Simulation summary

cubic MnCu2Ga (Fm-3m, cubic) (I4/mmm before relaxation) was studied in WC (remark: doubtful: it includes the strain energy of another functional's geometry), where its energy relative to the Fm-3m structure equals 1.47 meV/atom.